First-principles data

L12 Pd₃Au
functional: r²SCAN+rVV10
Au d-band centre (occupied states only): -3.97 eV